Within r2SCAN+D3(BJ), a sheet of Sb4SSe3Te2 in Cm (2 layers) (remark: doubtful) is found to have an ionization energy of 5.7 eV. the monoclinic Hf2VC3 (100) surface in C2/m, no. 12 (13.5 Å slab) was studied in DFT (PBE), where its mean nearest-neighbour distance equals 2.151 angstrom, its film thickness t from the outermost nuclear positions equals 11.37 angstrom and its shortest interatomic distance equals 1.950 angstrom. monoclinic ordered In0.5Al1.5NAs in Pm, no. 6 was studied in DFT (PBE), where its volume per atom equals 18 Å³ per atom. The neutral point defect In_Sb (site 1 of 6) in triclinic In2Ga3AlSb6 in P1, no. 1 (simulation box of 24 atoms) was studied in SCAN, where its computed energy gap between occupied and unoccupied states equals 0.000 eV. The (001) surface of HfPdSi in Pnma (11.3 Å film) was studied in DFT-LDA, where its vacuum work function equals 4.1 eV. Within DFT (PBE), the orthorhombic gallium (010) surface in Cmce, no. 64 (15.6 Å slab) is found to have an E_surf of 0.8 J/m². In the lab, Ga (Cmce) shows a mean surface energy of 0.77 J/m² (293 K). Within HSE06 hybrid DFT, a sheet of Sn4S5Se3 in Pm (1 layer) (remark: doubtful) is found to have an ionization energy of 6.7 eV. orthorhombic MnCoAlIn in Imma, no. 74 was studied in DFT (PBE), where its magnetization M equals 0.6 Bohr magnetons per atom. Within HSE06@PBE, the wurtzite cadmium selenide (10-10) surface (18.7 Å slab) is found to have a conduction band minimum below the vacuum level of 4.4 eV. When CdSe (P63mc) is measured, the electron affinity is 4.95 eV (approximate value). Within PET-OMat-S (machine-learned potential), the point defect Fe_Mo (site 2 of 2) in orthorhombic WMo2ReS8 in Pmm2, no. 25 (1 in every 4 substituted) (remark: doubtful: it includes the strain energy of another functional's geometry) is found to have a substitution energy E_sub of 2.4 eV. Within DFT (PBE), Ga2AlP3 in I-4m2 (remark: doubtful: it includes the strain energy of another functional's geometry) is found to have a formation energy from the elements of -0.5 eV atom⁻¹. the monoclinic Al5InN6 (010) surface in C2/m, no. 12 (8.9 Å slab) was studied in r2SCAN meta-GGA, where its conduction band minimum below the vacuum level equals 4.0 eV. The point defect Sb_V in rhombohedral VNbCN in R3m, no. 160 (doped with 25% antimony) was studied in RPBE, where its DOS within ~0.4 eV of EF equals 0.433 states/eV per atom. the trigonal LiAg2 (0001) surface in P-3m1, no. 164 (20.4 Å slab) was studied in DFT (PBE), where its E_surf equals 0.6 J/m². the monoclinic zirconium oxide (001) surface in P21/c, no. 14 (5.2 Å slab) was studied in HSE06@PBE, where its conduction band minimum below the vacuum level equals 2.4 eV. In experiments on ZrO2 (phase not stated), the electron affinity is 2.07 eV. Within DFT (PBE), orthorhombic TiPdSi2 in Pmc21, no. 26 (remark: doubtful: it includes the strain energy of another functional's geometry) is found to have a formation energy from the elements of -0.5 eV atom⁻¹. A freestanding sheet of Ti2Te2P was studied in DFT-LDA, where its DOS within ~0.4 eV of EF equals 0.484 states/eV per atom. tetragonal ordered Ba0.5Sr1.5ScNbO6 in P4mm, no. 99 was studied in MACE-MPA-0 (machine-learned potential) (remark: doubtful: the cell and its end members may not have kept one structure), where its ΔH_mix relative to Ba2ScNbO6 (P4/mmm) and Sr2ScNbO6 (P4/mmm) equals -0.661 meV per atom. Within DFT (PBE), the hexagonal Ni4InSb (11-20) surface in P-6m2, no. 187 (6.4 Å slab) is found to have a DOS within ~0.2 eV of EF of 0.945 states/eV per atom. Within PET-OMAD-S (machine-learned potential), monoclinic ordered CdS0.5Se0.375Te0.125 in Pm, no. 6 is found to have a volume per atom of 27 Å³ per atom. monoclinic Ta2TiVSe8 in C2/m, no. 12 was studied in PET-OMat-S (machine-learned potential), where its formation energy from the elements equals -0.7 eV atom⁻¹. Within vdW-DF-C09, the point defect N_O (next to 1 Si) in tetragonal HfNbSiGeO8 in I-4m2, no. 119 (doped with 4.17% nitrogen) is found to have a DOS within ~0.4 eV of EF of 0.234 states/eV per atom. The point defect Al_Sn (site 2 of 2) in trigonal PbSn2C3 in P3m1, no. 156 (1 in every 8 substituted) was studied in r2SCAN meta-GGA, where its computed widest band gap in the vicinity of the Fermi level equals 0.389 eV and its computed energy gap between occupied and unoccupied states equals 0.000 eV. Within HSE06@PBE, the monoclinic ordered Sn0.5Ge0.5S (010) surface in Cm, no. 8 (5.9 Å slab) is found to have a computed E_gap of 0.8 eV. Within DFT (PBEsol), orthorhombic ordered Hf0.5Ti1.5N in Amm2, no. 38 is found to have a formation energy from the elements of -1.4 eV atom⁻¹. the orthorhombic ordered Hf0.5Ti0.5Ge (010) surface in Amm2, no. 38 (5.7 Å slab) was studied in DFT (PBEsol), where its E_surf equals 1.8 J/m². Within DFT (PBEsol), a (100)-cut slab of Pd2Ni3 (slab thickness ca. 7 Å, Miller indices {211} referred to the underlying cubic lattice) is found to have a vacuum work function of 5.0 eV. Within DFT (PBE), O substituting for Cl (site 3 of 3) in Rb3Mn2Cl7 in I4/mmm (7.14% O) is found to have a net spin magnetisation per cell of 19 μB. Within rSCAN, the point defect F_O in low quartz (silicon dioxide) (1 in every 18 substituted) (remark: doubtful: it includes the strain energy of another functional's geometry) is found to have a substitution energy E_sub of 3.4 eV. trigonal CdSnSb2 in P3m1, no. 156 was studied in DFT (PBEsol), where its DOS within ~0.2 eV of EF equals 0.275 states/eV per atom. The neutral point defect V_K (9-fold site) in hexagonal potassium phosphide in P63/mmc, no. 194 (24-atom cell, K-rich growth conditions) was studied in SCAN (remark: doubtful: it includes the strain energy of another functional's geometry), where its energy of formation equals 1.0 eV. the thortveitite-type magnesium pyroarsenate (110) surface (15.3 Å slab) was studied in DFT (PBEsol), where its conduction band minimum below the vacuum level equals 4.4 eV.